optB88-vdW//rev-vdW-DF2 gives MoO(OH)I2* + H* → MoOI2* + H2O* on Mo(110) (remark: the same calculation in rev-vdW-DF2 missed its lab check; only an estimate, as no saddle converged; further bonds break past the saddle) an activation barrier from the separately adsorbed reactants of 1.37 eV.
rev-vdW-DF2 predicts that the reaction Rh(acac)(CO)2* + H* → Rh(CO)2* + Hacac* on Rh(111) precovered with 5.1 H per nm² (1.57 nm² cell, Hacac: acetylacetone (enol), acac: acetylacetonate) (remark: this method missed its lab check on clean surfaces' barriers; the barrier may be too low, as DFT didn't follow the whole path; DFT didn't follow the whole path) has an activation barrier from the separately adsorbed reactants of 1.29 eV.
RPBE//rev-vdW-DF2 predicts that CH2CO* + O* → CHCO* + OH* on Ru(10-11) has an activation barrier from the separately adsorbed reactants of 1.42 eV.
RPBE//rev-vdW-DF2 gives the surface reaction BF_ads + H_ads → HF_ads + B_ads on Ir(211) an activation barrier from the separately adsorbed reactants of 1.92 eV.